When MgSc3O (#221) (sheared by +3% between the [110] and [001] axes) is calculated with r²SCAN, the lowest zone-centre optic mode frequency (negative when imaginary) is 204.8 cm^-1. When Ni4PdPt3 (#139) is calculated with PET-OMat-S (machine-learned potential), the lowest zone-centre optic mode frequency (negative when imaginary) is 58.03 cm^-1. We ran GGA-PBEsol on Ti6HfNb2In3 (#65) ((001) plane strained biaxially by -1.2%) and found that its lowest zone-centre optic mode frequency (negative when imaginary) is 46.49 cm^-1. When Sr2OsRuFe2Si4 (#21) is calculated with GGA-PBEsol (remark: not the ground state), the lowest zone-centre optic mode frequency (negative when imaginary) is 102.3 cm^-1. We ran GGA-PBEsol on KInSTe (#9) (at the lattice parameters of AgInSTe) and found that its lowest zone-centre optic mode frequency (negative when imaginary) is 44.20 cm^-1. We ran GGA-PBEsol on Ag3Cu (#139) and found that its lowest zone-centre optic mode frequency (negative when imaginary) is 111.0 cm^-1. We ran HSE on MnFe2Pb3 (#65) and found that its lowest zone-centre optic mode frequency (negative when imaginary) is 47.17 cm^-1. We ran GGA-PBEsol on LaAu2ZnAl2 (#164) and found that its lowest zone-centre optic mode frequency (negative when imaginary) is 49.42 cm^-1, its ab-plane electron-phonon resistivity at 300 K is 29.28 μΩ·cm, its c-axis electron-phonon resistivity at 300 K is 83.91 μΩ·cm, its electron-phonon coupling constant λ is 0.938 and its mean free path of electrons at 300 K is 4.162 nm. We ran HSE on Sc3GeSe2 (#71) (uniaxial strain ε = +3% along [100]) and found that its lowest zone-centre optic mode frequency (negative when imaginary) is 108.6 cm^-1. We ran PET-MAD-S 1.6 (machine-learned potential) on Cs2SnZn2Te4 (#12) and found that its lowest zone-centre optic mode frequency (negative when imaginary) is 41.12 cm^-1. We ran r²SCAN on In3AlAs2Sb2 (#156) (uniaxial strain ε = +1% along [0001]) and found that its lowest zone-centre optic mode frequency (negative when imaginary) is 29.58 cm^-1. When MgRhCuGa (F-43m) is calculated with optB88-vdW, the lowest zone-centre optic mode frequency (negative when imaginary) is 120.2 cm^-1. We ran GGA-PBEsol on LiHfIrSn (#216) and found that its lowest zone-centre optic mode frequency (negative when imaginary) is 151.3 cm^-1, its mean κ_lat (T = 300 K) is 16.31 W/m·K, its κ_l,avg (300 K, no isotope scattering) is 17.08 W/m·K, its average ε_∞ is 15.95, its n_avg (long-wavelength limit, mean over directions) is 3.994 and its refractive index difference n_e − n_o is 0.000. When InGa3Te2S2 (#156) (at 6 GPa) is calculated with rVV10, the lowest zone-centre optic mode frequency (negative when imaginary) is 32.26 cm^-1. When TiC (#187) (at the lattice parameters of TiN) is calculated with r²SCAN, the lowest zone-centre optic mode frequency (negative when imaginary) is 314.6 cm^-1. When HfIrCoAl (#216) is calculated with PET-OMat-S (machine-learned potential), the lowest zone-centre optic mode frequency (negative when imaginary) is 158.1 cm^-1.